Calculated properties

Crystal & Space group & Functional & Result \\
\hline
Cs2La10Co2I17 & C2/m & r2SCAN+rVV10 & electrons per atom (filled shells, Co 3d) 7.8; band centre from the valence band top (filled shells, Co 3d) -2.02 eV; electrons per atom (filled shells, I 5p) 5.3; band centre from the valence band top (filled shells, I 5p) -4.23 eV \\
Sc6BiSb2Te3 & C2/m & r2SCAN+rVV10 & electrons per atom (filled shells, Sb 5s) 1.6; band centre from the Fermi level (filled shells, Sb 5s) -10.13 eV; electrons per atom (filled shells, Sb 5p) 4.0; band centre from the Fermi level (filled shells, Sb 5p) -3.22 eV; electrons per atom (filled shells, Te 5s) 1.7; band centre from the Fermi level (filled shells, Te 5s) -12.75 eV \\
triclinic C$_{16}$H$_{14}$BrCuN$_{2}$O & P-1, triclinic & r2SCAN+rVV10 & electrons per atom (filled shells, N 2p) 3.2; band centre from the valence band top (filled shells, N 2p) -6.33 eV; electrons per atom (filled shells, H 1s) 0.7; band centre from the valence band top (filled shells, H 1s) -6.56 eV; electrons per atom (filled shells, Cu 3d) 9.7; band centre from the valence band top (filled shells, Cu 3d) -1.24 eV \\
tetragonal WHfMgO$_{6}$ & P4$_{2}$nm, tetragonal & r2SCAN meta-GGA & electrons per atom (filled shells, Hf 5d) 1.6; band centre from the valence band top (filled shells, Hf 5d) -3.65 eV; electrons per atom (filled shells, W 5d) 3.0; band centre from the valence band top (filled shells, W 5d) -4.69 eV; electrons per atom (filled shells, O 2p) 5.0; band centre from the valence band top (filled shells, O 2p) -2.67 eV \\
BiSnSe2I & P21/m & r2SCAN+rVV10 & electrons per atom (filled shells, Bi 6s) 2.0; band centre from the valence band top (filled shells, Bi 6s) -10.23 eV; electrons per atom (filled shells, Bi 6p) 2.3; electrons per atom (filled shells, Sn 5s) 1.9; band centre from the valence band top (filled shells, Sn 5s) -5.48 eV; electrons per atom (filled shells, Sn 5p) 1.7 \\
tetragonal Pt$_{3}$NiSr$_{2}$Sb$_{4}$ & P-4m2, tetragonal & r2SCAN meta-GGA & electrons per atom (filled shells, Ni 3d) 9.0; band centre from the Fermi level (filled shells, Ni 3d) -1.41 eV; electrons per atom (filled shells, Pt 5d) 9.2; band centre from the Fermi level (filled shells, Pt 5d) -3.67 eV; electrons per atom (filled shells, Sb 5s) 1.7; band centre from the Fermi level (filled shells, Sb 5s) -9.91 eV \\
Ca2Rh2Zn & C2/c & r2SCAN meta-GGA & electrons per atom (filled shells, Rh 4d) 8.9; band centre from the Fermi level (filled shells, Rh 4d) -1.77 eV; electrons per atom (filled shells, Zn 3d) 10; band centre from the Fermi level (filled shells, Zn 3d) -6.90 eV \\
Sc3CuN & Imma & r2SCAN meta-GGA & electrons per atom (filled shells, Sc 3d) 1.8; band centre from the Fermi level (filled shells, Sc 3d) -1.81 eV; electrons per atom (filled shells, Cu 3d) 9.6; band centre from the Fermi level (filled shells, Cu 3d) -3.09 eV; electrons per atom (filled shells, N 2p) 4.3; band centre from the Fermi level (filled shells, N 2p) -4.01 eV \\
monoclinic PuY$_{2}$Tl$_{3}$S$_{6}$ & C2/m, monoclinic & r2SCAN+rVV10 & electrons per atom (filled shells, Tl 6s) 1.9; band centre from the valence band top (filled shells, Tl 6s) -4.82 eV; electrons per atom (filled shells, Tl 6p) 0.9; electrons per atom (filled shells, Y 4d) 1.7; electrons per atom (filled shells, Pu 6d) 2.1; electrons per atom (filled shells, Pu 5f) 5.3 \\
Na$_2$HoBiS$_4$ & P2/m, #10 & r2SCAN meta-GGA & electrons per atom (filled shells, Ho 5d) 1.8; electrons per atom (filled shells, Bi 6s) 2.0; band centre from the valence band top (filled shells, Bi 6s) -9.58 eV; electrons per atom (filled shells, Bi 6p) 2.1; electrons per atom (filled shells, S 3p) 4.9; band centre from the valence band top (filled shells, S 3p) -1.94 eV \\
triclinic Bi$_{4}$Pt$_{4}$Ba$_{3}$ & P-1, triclinic & r2SCAN+rVV10 & electrons per atom (filled shells, Bi 6p) 3.7; band centre from the Fermi level (filled shells, Bi 6p) -2.98 eV \\
orthorhombic Ru$_{2}$LaSiC & Cmcm, orthorhombic & r2SCAN meta-GGA & electrons per atom (filled shells, La 5d) 2.1; electrons per atom (filled shells, La 4f) 0.2; band centre from the Fermi level (filled shells, La 4f) -2.15 eV; electrons per atom (filled shells, Ru 4d) 7.2; band centre from the Fermi level (filled shells, Ru 4d) -2.74 eV; electrons per atom (filled shells, Si 3p) 2.8 \\